First-principles data

AlGaSe2Te (R3m), on the lattice of ScGaSe2Te by r2SCAN+rVV10 -> electronic DOS in a window of about ±0.2 eV centered on the Fermi energy 0.233 states/eV per atom
ordered BaZr0.5Ti0.5O3 (No. 123), ε_[110] = -2%, uniaxial by rigid-ion Morse (force field) -> strain energy per atom 4.412 meV/atom, σ_uniaxial (tensile > 0) -5.140 GPa
B2NP (No. 8), ε_[001] = -1.2%, uniaxial by PBE+D3(BJ) -> maximum first-shell N–neighbour separation r_max 1.533 Å, average transverse strain 0.277 %
ordered W0.25Mo0.75Te2 (No. 187), ε_[11-20] = -1%, uniaxial by HSE06@PBE -> theoretical lowest direct bandgap 1.396 eV